Within MACE-MPA-0 (machine-learned potential), InScGaAlO6 (R3) is found to have a ΔEf of -2.60 eV atom⁻¹.
Within HSE06 hybrid DFT, the (110) surface of AlSb (F-43m) (4.4 Å film) is found to have a calculated minimum direct energy gap of 2.216 eV. When bulk AlSb (F-43m) is measured, the smallest direct gap is 2.2 eV (Gamma-point gap).
Within DFT (PBE), C substituting for P in a sheet of Ge2PBr (under +2% of biaxial strain in its plane, 1 in 8) (remark: doubtful: it includes the strain energy of another functional's geometry) is found to have a substitution energy of 2.38 eV.
Within DFT (PBEsol), P substituting for O (next to 5 Ca and 1 Cd) in Ca3CdO4 (Cmmm) (1 in 16) is found to have a substitution energy of 6.92 eV.